Compound	Space group	Theory	Result
orthorhombic BaPd₂In₄	Pnma	r²SCAN	d_NN(Pd–In) 2.69 angstrom; d_NN(Ba–In) 3.58 angstrom
orthorhombic La₂Ni₃Si₅	Ibam	r²SCAN	d_NN(Ni–Si) 2.33 angstrom; d_NN(La–Si) 2.99 angstrom
monoclinic AgPu(SO₄)₂	C2/m	r2SCAN+U	d_NN(S–O) 1.44 angstrom; d_NN(Ag–O) 2.39 angstrom; d_NN(Pu–O) 2.40 angstrom
orthorhombic Ti₆Co₂Rh	Immm	r²SCAN	d_NN(Ti–Co) 2.30 angstrom; d_NN(Ti–Rh) 2.54 angstrom
orthorhombic CaCr₂O₂(PO₄)₂	Fddd	r2SCAN+U	d_NN(P–O) 1.53 angstrom; d_NN(Cr–O) 1.79 angstrom; d_NN(Ca–O) 2.35 angstrom
orthorhombic NdGeSi	Imma	r²SCAN	smallest silicon–silicon separation d_min 2.37 angstrom; d_NN(Ge–Si) 2.50 angstrom; d_NN(Nd–Ge) 3.17 angstrom
monoclinic Y₂Ag₂Te₃S	Cm	r2SCAN+rVV10	d_NN(Y–S) 2.71 angstrom; d_NN(Ag–Te) 2.81 angstrom
Ni5Si	C2/m	r²SCAN	smallest nickel–nickel separation d_min 2.42 angstrom; d_NN(Ni–Si) 2.43 angstrom
Tutton salt K₂Co(SeO₄)₂·6H₂O	-	r2SCAN+U	d_NN(H–O) 0.98 angstrom; d_NN(Se–O) 1.64 angstrom; d_NN(Co–O) 2.03 angstrom; d_NN(K–O) 2.74 angstrom
hexagonal ZrRh₂	P6₃/mmc	r²SCAN	d_NN(Zr–Rh) 2.59 angstrom; smallest rhodium–rhodium separation d_min 2.76 angstrom
Ca2Ta2O6F	Fd-3m	r²SCAN	d_NN(Ta–O) 2.02 angstrom; d_NN(Ca–F) 2.24 angstrom
cubic Hf₂Rh	Fd3̄m	r²SCAN	d_NN(Hf–Rh) 2.70 angstrom